DFT results

Crystal & System & Functional & Remark & out-of-plane polar off-centering of cations relative to anions in cation plane 2 [Å] & out-of-plane polar off-centering of cations relative to anions in cation plane 3 [Å] & out-of-plane polar off-centering of cations relative to anions in cation plane 4 [Å] & out-of-plane polar off-centering of cations relative to anions in cation plane 5 [Å] & out-of-plane polar off-centering of cations relative to anions in cation plane 6 [Å] & out-of-plane polar off-centering of cations relative to anions in cation plane 7 [Å] \\
\hline
zero-bias MIM junction of FE Hf$_{0.5}$Zr$_{0.5}$O$_2$(001) (Pca2_1) with W(110) on both sides & 8 cation planes thick, ordered alloy, bcc W strained to fit the film, abrupt single-domain model, polarization counted from cubic fluorite, with Mo in place of the metal of the electrode's first plane at its top interface, polarized toward the top interface, planes counted from the interface that the polarization points away from & r2SCAN+rVV10 & not checked against measurements & 0.28 & 0.29 & 0.29 & 0.30 & 0.30 & 0.30 \\
zero-bias MIM junction of FE ZrO$_2$(001) (Pca2_1) with W(110) on both sides & 8 cation planes thick, bcc W strained to fit the film, abrupt single-domain model, polarization counted from cubic fluorite, with 1/2 O removed and 1/2 F added for each outermost cation at its top interface, polarized toward the top interface, planes counted from the interface that the polarization points away from & r2SCAN+rVV10 & not checked against measurements & 0.26 & 0.28 & 0.29 & 0.29 & 0.30 & 0.29 \\